Computed values

According to harmonic transition-state theory on r²SCAN+rVV10//rev-vdW-DF2, the reaction Co(acac)* → Co(CH3C(O)CHC(CH2)O)* + H* on Si-terminated CoSi2(111) (acac: acetylacetonate) (remark: the same calculation in rev-vdW-DF2 missed its lab check on barriers) has a log10 of the forward rate constant in s⁻¹ (200 °C) of 3.1, a log10 of the forward rate constant in s⁻¹ (300 °C) of 4.8, a log10 of the forward rate constant in s⁻¹ (400 °C) of 5.9 and a log10 of the backward rate constant in s⁻¹ (300 °C, per site at unit coverages) of -0.9. At the harmonic transition-state theory on rev-vdW-DF2 level, the surface reaction CH₃C(CH₂)CH₃_ads → CH₃C(CH₂)CH₂_ads + H_ads on RhAl(110), Al/Rh termination (remark: this method missed its lab check on barriers) shows a log10 of the forward rate constant in s⁻¹ (200 °C) of 6.8, a log10 of the forward rate constant in s⁻¹ (300 °C) of 8.0, a log10 of the forward rate constant in s⁻¹ (400 °C) of 8.8, a log10 of the backward rate constant in s⁻¹ (300 °C, per site at unit coverages) of 6.0 and a log10 of the reaction probability per collision from the gas (300 °C) of -1.7. According to harmonic transition-state theory on optB88-vdW//rev-vdW-DF2, the fragmentation of surface-bound Mo(C₆H₆)(NH₃) into surface-bound Mo(C₆H₆) and NH₃ on the (001) face of beta-Mo₂N terminated by molybdenum and nitrogen (remark: the same calculation in rev-vdW-DF2 missed its lab check on barriers; close to its periodic image, so may depend on the cell's size) has a log10 of the forward rate constant in s⁻¹ (200 °C) of 5.3, a log10 of the forward rate constant in s⁻¹ (300 °C) of 6.5 and a log10 of the forward rate constant in s⁻¹ (400 °C) of 7.5. According to harmonic transition-state theory on RPBE//rev-vdW-DF2, the reaction MoCp(CO)2(NO)* + O* → Mo(cyclo[CCHCHCHCH])(CO)2(NO)* + OH* on Mo(110) (remark: a much lower path may exist; further bonds break past the saddle) has a log10 of the forward rate constant in s⁻¹ (200 °C, per site at unit coverages) of -13.8, a log10 of the forward rate constant in s⁻¹ (300 °C, per site at unit coverages) of -9.0 and a log10 of the forward rate constant in s⁻¹ (400 °C, per site at unit coverages) of -5.7. At the harmonic transition-state theory on optB88-vdW//rev-vdW-DF2 level, the reaction SiCl* + H* → HCl* + Si* on Si-terminated ZrSi2(021) (axes c < a < b) (remark: the same calculation in rev-vdW-DF2 missed its lab check on barriers) shows a log10 of the forward rate constant in s⁻¹ (200 °C, per site at unit coverages) of -6.8, a log10 of the forward rate constant in s⁻¹ (300 °C, per site at unit coverages) of -3.3, a log10 of the forward rate constant in s⁻¹ (400 °C, per site at unit coverages) of -0.9 and a log10 of the backward rate constant in s⁻¹ (300 °C, per site at unit coverages) of 9.6. According to harmonic transition-state theory on r²SCAN+rVV10//rev-vdW-DF2, C₂H₂* dissociation to 2 CH* on the Ni/Si termination of NiSi(111) (remark: the same calculation in rev-vdW-DF2 missed its lab check on barriers) has a log10 of the forward rate constant in s⁻¹ (200 °C) of -4.9, a log10 of the forward rate constant in s⁻¹ (300 °C) of -1.7, a log10 of the forward rate constant in s⁻¹ (400 °C) of 0.5, a log10 of the backward rate constant in s⁻¹ (300 °C, per site at unit coverages) of -1.2 and a log10 of the reaction probability per collision from the gas (300 °C) of 0.0. At the harmonic transition-state theory on optB88-vdW//rev-vdW-DF2 level, SiHF₂* → SiF₂* + H* on C49 TiSi₂(021) (Si-terminated, a < c < b setting) (remark: the same calculation in rev-vdW-DF2 missed its lab check on barriers; the barrier may be too low, as DFT didn't follow the whole path) shows a log10 of the forward rate constant in s⁻¹ (200 °C) of 7.9, a log10 of the forward rate constant in s⁻¹ (300 °C) of 8.8, a log10 of the forward rate constant in s⁻¹ (400 °C) of 9.5 and a log10 of the backward rate constant in s⁻¹ (300 °C, per site at unit coverages) of 6.8. At the harmonic transition-state theory on r²SCAN+rVV10//rev-vdW-DF2 level, the reaction cyclo[C(C(C)(CH2))CH(O)CC(C)CHCH]* → CH2C(C)CCHCHC(C)CCHO* on Ru(0001) (remark: the same calculation in rev-vdW-DF2 missed its lab check on barriers) shows a log10 of the forward rate constant in s⁻¹ (200 °C) of 9.2, a log10 of the forward rate constant in s⁻¹ (300 °C) of 10.0, a log10 of the forward rate constant in s⁻¹ (400 °C) of 10.5 and a log10 of the backward rate constant in s⁻¹ (300 °C) of 3.2. At the harmonic transition-state theory on rev-vdW-DF2 level, the elementary step BCl₂* + * → BCl* + Cl* on W(110) (remark: this method missed its lab check on barriers) shows a log10 of the forward rate constant in s⁻¹ (200 °C) of 12.4, a log10 of the forward rate constant in s⁻¹ (300 °C) of 12.5, a log10 of the forward rate constant in s⁻¹ (400 °C) of 12.6 and a log10 of the backward rate constant in s⁻¹ (300 °C, per site at unit coverages) of 1.8. At the harmonic transition-state theory on r²SCAN+rVV10//rev-vdW-DF2 level, the reaction SiCl₂N(CH₃)₂* → N(CH₃)₂* + SiCl₂* on Si-terminated MnP-type RhSi(011) (axes b < a < c) (remark: the same calculation in rev-vdW-DF2 missed its lab check on barriers) shows a log10 of the forward rate constant in s⁻¹ (200 °C) of 7.8, a log10 of the forward rate constant in s⁻¹ (300 °C) of 8.8, a log10 of the forward rate constant in s⁻¹ (400 °C) of 9.5 and a log10 of the backward rate constant in s⁻¹ (300 °C, per site at unit coverages) of 9.3. According to harmonic transition-state theory on optB88-vdW//rev-vdW-DF2, the reaction CH3C(CH2)N* → CH2C(CH2)N* + H* on Al-terminated θ-CuAl2(001) (remark: the same calculation in rev-vdW-DF2 missed its lab check on barriers; the surface itself rearranges) has a log10 of the forward rate constant in s⁻¹ (200 °C) of 3.4, a log10 of the forward rate constant in s⁻¹ (300 °C) of 4.9, a log10 of the forward rate constant in s⁻¹ (400 °C) of 6.1 and a log10 of the backward rate constant in s⁻¹ (300 °C, per site at unit coverages) of 2.0. At the harmonic transition-state theory on optB88-vdW//rev-vdW-DF2 level, HCOOH* → CHOH* + O* on Ir(111) already carrying 11.6 × 10¹⁴ F adatoms/cm² (1.03 nm² cell) (remark: the same calculation in rev-vdW-DF2 missed its lab check on clean surfaces' barriers) shows a log10 of the forward rate constant in s⁻¹ (200 °C) of -6.9, a log10 of the forward rate constant in s⁻¹ (300 °C) of -3.5, a log10 of the forward rate constant in s⁻¹ (400 °C) of -1.1 and a log10 of the backward rate constant in s⁻¹ (300 °C, per site at unit coverages) of 0.2. At the harmonic transition-state theory on rev-vdW-DF2 level, the reaction Co(CH₂CHCH₂)* + O* → Co* + CH₂CHCH₂O* on Co(0001) (remark: this method missed its lab check on barriers; the saddle is only one stage's, and another may be higher; DFT didn't follow the whole path) shows a log10 of the forward rate constant in s⁻¹ (200 °C, per site at unit coverages) of -3.7, a log10 of the forward rate constant in s⁻¹ (300 °C, per site at unit coverages) of -0.8, a log10 of the forward rate constant in s⁻¹ (400 °C, per site at unit coverages) of 1.3 and a log10 of the backward rate constant in s⁻¹ (300 °C, per site at unit coverages) of 5.5. According to harmonic transition-state theory on rev-vdW-DF2, CH₃CH(CH₂)CH₃ transfer from adsorbed Al(CH₃CH(CH₂)CH₃) to the Al-terminated RuAl(100) surface leaving an adsorbed Al atom (remark: this method missed its lab check on barriers) has a log10 of the forward rate constant in s⁻¹ (200 °C) of 11.2, a log10 of the forward rate constant in s⁻¹ (300 °C) of 11.4, a log10 of the forward rate constant in s⁻¹ (400 °C) of 11.6 and a log10 of the backward rate constant in s⁻¹ (300 °C, per site at unit coverages) of 9.0. At the harmonic transition-state theory on rev-vdW-DF2 level, MoOCl(ads) → MoCl(ads) + O(ads) on Si-terminated tetragonal MoSi₂(112) (remark: this method missed its lab check on barriers) shows a log10 of the forward rate constant in s⁻¹ (200 °C) of 2.2, a log10 of the forward rate constant in s⁻¹ (300 °C) of 4.1, a log10 of the forward rate constant in s⁻¹ (400 °C) of 5.4 and a log10 of the backward rate constant in s⁻¹ (300 °C, per site at unit coverages) of 3.5. According to harmonic transition-state theory on RPBE//rev-vdW-DF2, the CH₃C(C)C(CH₂)CH₃* ⟶ CH₃C(C)C(CH)CH₃* + H* dissociation on the mixed Ru/Si-terminated (110) facet of RuSi (CsCl type) has a log10 of the forward rate constant in s⁻¹ (200 °C) of 6.7, a log10 of the forward rate constant in s⁻¹ (300 °C) of 7.9, a log10 of the forward rate constant in s⁻¹ (400 °C) of 8.8 and a log10 of the backward rate constant in s⁻¹ (300 °C, per site at unit coverages) of 11.0. At the harmonic transition-state theory on r²SCAN+rVV10//rev-vdW-DF2 level, Rh–F bond scission in RhF* to give Rh* and F* on Si-modified Rh(111) (15.9 Si adatoms per nm²) (1.01 nm² cell) (remark: the same calculation in rev-vdW-DF2 missed its lab check on clean surfaces' barriers; the slab's lower magnetic state isn't used) shows a log10 of the forward rate constant in s⁻¹ (200 °C) of 9.0, a log10 of the forward rate constant in s⁻¹ (300 °C) of 9.6, a log10 of the forward rate constant in s⁻¹ (400 °C) of 10.0 and a log10 of the backward rate constant in s⁻¹ (300 °C, per site at unit coverages) of 3.2. At the harmonic transition-state theory on RPBE//rev-vdW-DF2 level, the reaction Ni(Cp)* → Ni(cyclo[CCHCHCHCH])* + H* on Al/Ni-terminated NiAl(110) precovered with 3.2 I per nm² (0.94 nm² cell) (remark: the barrier may be too high, as the path starts above the reactants' lowest state) shows a log10 of the forward rate constant in s⁻¹ (200 °C) of -9.2, a log10 of the forward rate constant in s⁻¹ (300 °C) of -5.3, a log10 of the forward rate constant in s⁻¹ (400 °C) of -2.6 and a log10 of the backward rate constant in s⁻¹ (300 °C, per site at unit coverages) of 7.3. According to harmonic transition-state theory on rev-vdW-DF2, the reaction AlClI2* → AlI2* + Cl* on Al-terminated Al3Ti(110) (remark: this method missed its lab check on barriers) has a log10 of the forward rate constant in s⁻¹ (200 °C) of 10.9, a log10 of the forward rate constant in s⁻¹ (300 °C) of 11.2, a log10 of the forward rate constant in s⁻¹ (400 °C) of 11.4, a log10 of the backward rate constant in s⁻¹ (300 °C, per site at unit coverages) of 11.9 and a log10 of the reaction probability per collision from the gas (300 °C) of 0.0. At the harmonic transition-state theory on rev-vdW-DF2 level, the reaction Ta(NH3)Cp(CO)* → Ta(NH2)Cp(CO)* + H* on N-terminated ε-TaN(10-11) (remark: this method missed its lab check on barriers; the barrier may be far too high, as the path may not begin at the reactant's lowest pose) shows a log10 of the forward rate constant in s⁻¹ (200 °C) of 3.7, a log10 of the forward rate constant in s⁻¹ (300 °C) of 5.4, a log10 of the forward rate constant in s⁻¹ (400 °C) of 6.6 and a log10 of the backward rate constant in s⁻¹ (300 °C, per site at unit coverages) of -7.5. At the harmonic transition-state theory on rev-vdW-DF2 level, the dissociation step *CH₂CC → *CH₂ + *C2 on the (111) facet of Cu (remark: this method missed its lab check on barriers) shows a log10 of the forward rate constant in s⁻¹ (200 °C) of -8.2, a log10 of the forward rate constant in s⁻¹ (300 °C) of -4.5, a log10 of the forward rate constant in s⁻¹ (400 °C) of -1.9 and a log10 of the backward rate constant in s⁻¹ (300 °C, per site at unit coverages) of 6.9. According to harmonic transition-state theory on optB88-vdW//rev-vdW-DF2, Al(C₂H₅)₂(CH₃O)* → Al(C₂H₅)(CH₃O)* + C₂H₅* on Al-terminated Al₃Ta(110) (remark: the same calculation in rev-vdW-DF2 missed its lab check on barriers; an earlier saddle may be higher; no saddle, and the path may rise further) has a log10 of the forward rate constant in s⁻¹ (200 °C) of 12.5, a log10 of the forward rate constant in s⁻¹ (300 °C) of 12.9, a log10 of the forward rate constant in s⁻¹ (400 °C) of 13.1, a log10 of the backward rate constant in s⁻¹ (300 °C, per site at unit coverages) of 13.1 and a log10 of the reaction probability per collision from the gas (300 °C) of 0.0. According to harmonic transition-state theory on RPBE//rev-vdW-DF2, the surface reaction Ti(CH₃)(NH₃)Cl₃_ads → Ti(CH₃)Cl₃_ads + NH₃_ads at the N/Ti-terminated (100) surface of TiN (remark: only an estimate, as no saddle converged) has a log10 of the forward rate constant in s⁻¹ (200 °C) of 10.2, a log10 of the forward rate constant in s⁻¹ (300 °C) of 11.0 and a log10 of the forward rate constant in s⁻¹ (400 °C) of 11.6. According to harmonic transition-state theory on RPBE//rev-vdW-DF2, the reaction AlH2(MeCp)* → AlH2* + (MeCp)* on Al/Sc-terminated Al3Sc(111) (remark: DFT didn't follow the whole path) has a log10 of the forward rate constant in s⁻¹ (200 °C) of 5.9, a log10 of the forward rate constant in s⁻¹ (300 °C) of 7.1, a log10 of the forward rate constant in s⁻¹ (400 °C) of 8.0, a log10 of the backward rate constant in s⁻¹ (300 °C, per site at unit coverages) of 3.4 and a log10 of the reaction probability per collision from the gas (300 °C) of -3.0. At the harmonic transition-state theory on rev-vdW-DF2 level, the surface reaction CH₃N(CH₃)CH₂CHN(C)CH₃_ads → CH₃N(CH₂)CH₂CHN(C)CH₃_ads + H_ads on CoAl(110), Al/Co termination (remark: this method missed its lab check on barriers) shows a log10 of the forward rate constant in s⁻¹ (200 °C) of 7.1, a log10 of the forward rate constant in s⁻¹ (300 °C) of 8.1, a log10 of the forward rate constant in s⁻¹ (400 °C) of 8.8 and a log10 of the backward rate constant in s⁻¹ (300 °C, per site at unit coverages) of 3.7. At the harmonic transition-state theory on RPBE//rev-vdW-DF2 level, the elementary step CH₃N(C)CH₂* + * → CH₃N(C)CH* + H* on Ni(111) shows a log10 of the forward rate constant in s⁻¹ (200 °C) of 5.9, a log10 of the forward rate constant in s⁻¹ (300 °C) of 7.3, a log10 of the forward rate constant in s⁻¹ (400 °C) of 8.2 and a log10 of the backward rate constant in s⁻¹ (300 °C, per site at unit coverages) of 7.6. According to harmonic transition-state theory on RPBE//rev-vdW-DF2, the Ti(CH₃)Cl₃* → Ti(CH₂)Cl₃* + H* step on the Al-terminated γ-TiAl(110) slab has a log10 of the forward rate constant in s⁻¹ (200 °C) of -0.9, a log10 of the forward rate constant in s⁻¹ (300 °C) of 1.5, a log10 of the forward rate constant in s⁻¹ (400 °C) of 3.3, a log10 of the backward rate constant in s⁻¹ (300 °C, per site at unit coverages) of 3.0 and a log10 of the reaction probability per collision from the gas (300 °C) of -7.8. According to harmonic transition-state theory on optB88-vdW//rev-vdW-DF2, the reaction CH2CH* → C2H2* + H* on Ni-terminated δ-Ni2Si(100) (axes b < a < c) (remark: the same calculation in rev-vdW-DF2 missed its lab check on barriers) has a log10 of the forward rate constant in s⁻¹ (200 °C) of 2.2, a log10 of the forward rate constant in s⁻¹ (300 °C) of 4.1, a log10 of the forward rate constant in s⁻¹ (400 °C) of 5.4 and a log10 of the backward rate constant in s⁻¹ (300 °C, per site at unit coverages) of 7.3. According to harmonic transition-state theory on RPBE//rev-vdW-DF2, the elementary step SiCl₃CH₂CHCH₂* + * → SiCl₂CH₂CHCH₂* + Cl* on NiSi₂(111) with Si termination has a log10 of the forward rate constant in s⁻¹ (200 °C) of -1.4, a log10 of the forward rate constant in s⁻¹ (300 °C) of 1.0, a log10 of the forward rate constant in s⁻¹ (400 °C) of 2.7, a log10 of the backward rate constant in s⁻¹ (300 °C, per site at unit coverages) of -4.9 and a log10 of the reaction probability per collision from the gas (300 °C) of -18.9. According to harmonic transition-state theory on optB88-vdW//rev-vdW-DF2, the reaction Sc(acac)2* → Sc(acac)* + acac* on Sc/Si-terminated ScSi(010) (axes c < a < b) (acac: acetylacetonate) (remark: the same calculation in rev-vdW-DF2 missed its lab check on barriers; the program warned about an electronic state; only an estimate, as no saddle converged) has a log10 of the forward rate constant in s⁻¹ (200 °C) of -8.8, a log10 of the forward rate constant in s⁻¹ (300 °C) of -5.0, a log10 of the forward rate constant in s⁻¹ (400 °C) of -2.3 and a log10 of the backward rate constant in s⁻¹ (300 °C, per site at unit coverages) of 11.5. According to harmonic transition-state theory on r²SCAN+rVV10//rev-vdW-DF2, the reaction HCl* + O* → OH* + Cl* on Si-terminated NbSi₂(101̄2) (remark: the same calculation in rev-vdW-DF2 missed its lab check on barriers; the surface itself rearranges) has a log10 of the forward rate constant in s⁻¹ (200 °C, per site at unit coverages) of 10.6, a log10 of the forward rate constant in s⁻¹ (300 °C, per site at unit coverages) of 10.7, a log10 of the forward rate constant in s⁻¹ (400 °C, per site at unit coverages) of 10.8 and a log10 of the backward rate constant in s⁻¹ (300 °C, per site at unit coverages) of 2.4. At the harmonic transition-state theory on rev-vdW-DF2 level, the elementary step PO* → O* + P* on the Si-terminated (011) facet of IrSi (indexed in the cell with b < a < c) (remark: this method missed its lab check on barriers) shows a log10 of the forward rate constant in s⁻¹ (200 °C) of -0.6, a log10 of the forward rate constant in s⁻¹ (300 °C) of 1.8, a log10 of the forward rate constant in s⁻¹ (400 °C) of 3.6 and a log10 of the backward rate constant in s⁻¹ (300 °C, per site at unit coverages) of 12.6.